Computed values

Within DFT (LDA), an O-for-N substitution (site 1 of 3) in Al2NP in P3m1 (1 in 9) is found to have a lattice constant a of 3.529 Å, a lattice constant c of 16.68 Å, a mean distance from the doped site to its 4 nearest neighbours of 2.130 Å and a change in volume per atom of 1.168 %.

Within DFT-PBE, an O-for-N substitution in CNTi2 in Imm2 (12.5% O) (remark: doubtful) is found to have a density of states within about 0.4 eV of the Fermi level of 0.623 states/eV per atom.

A Cd-for-Mg substitution in CuMgZn in Imma (8.33% Cd) was studied in AM05, where its density of states within about 0.4 eV of the Fermi level equals 0.258 states/eV per atom.

GeSSe in P3m1 was studied in r2SCAN+D3(BJ), where its lattice constant a equals 3.501 Å and its lattice constant c equals 5.985 Å.

A neutral Cu vacancy in CuO in P42/mmc (32-atom cell, Cu-rich) was studied in DFT-PBE (remark: doubtful), where its defect formation energy equals 1.16 eV.

the indium monoiodide (001) surface in Cmcm (7.0 Å film) was studied in PET-OMat-S (machine-learned potential), where its surface energy equals 0.12 J/m2.

Within DFT-PBEsol, the AsClFe (010) surface in Pmn21 (11.4 Å film) (remark: doubtful) is found to have a surface energy of 1.80 J/m2.

MgZnO2 in P4/mmm was studied in PW91, where its shear modulus (Hill average) equals 90.23 GPa, its Young's modulus (Hill average) equals 228.3 GPa, its Poisson's ratio (Hill average) equals 0.265, its longitudinal speed of sound in a polycrystal equals 7.416 km/s, its transverse speed of sound in a polycrystal equals 4.193 km/s and its elastic Debye temperature equals 647.9 K.

Within DFT (LDA), the (100) surface of GaAl6 in C2/m (9.4 Å film) is found to have a surface energy of 1.03 J/m2.

Within PBE0@PBE, a sheet of Hf2Se6Zr in C2/m (2 layers) is found to have an electron affinity of 4.41 eV.

Si7C in Amm2 was studied in LAK, where its density of states within about 0.4 eV of the Fermi level equals 0.037 states/eV per atom.

Within DFT (LDA), FeMnO3 in R3c (remark: not the ground state) is found to have a net moment of 0.00 μB/atom.

the hexagonal diamond elemental silicon (10-10) surface (10.0 Å film, hydrogen-capped) was studied in HSEsol, where its electron affinity equals 3.56 eV.

Within DFT-PBEsol, the Co6Pd (100) surface in C2/m (11.7 Å film) is found to have a surface energy of 2.92 J/m2.

CaCu5 in P6/mmm was studied in DFT-PBE, where its density of states within about 0.4 eV of the Fermi level equals 0.406 states/eV per atom.

As3GaIn4Sb2 in Cm was studied in DFT-PBEsol, where its density equals 5.654 g/cm³, its mean distance to the nearest neighbour equals 2.605 Å, its lattice constant a equals 22.60 Å, its lattice constant b equals 4.373 Å, its lattice constant c equals 6.158 Å and its β of the conventional cell equals 105.7 °.